First-principles data

HSE06 gives YAl3N4 (space group P3m1, #156) a theoretical lowest direct band-gap energy E_dir of 3.796 eV.

PBE gives the InGa2Sb3(010) surface (space group Cm, #8) (thickness t = 13.5 Å) a theoretical lowest direct band-gap energy E_dir of 0.471 eV.